Simulation summary

sodium adatom on ruthenium (0001)
functional: r2SCAN+rVV10
remark: the program warned about an electronic state
minimum adatom–Ru distance in the ground-state adsorption geometry: 3.05 Å
perpendicular height over the clean surface's highest atom, in the most favorable site: 2.63 Å
q_Bader at the most stable adsorption site: 0.83 e
absolute Hirshfeld spin moment of the adatom at its most stable site: 0.00 μB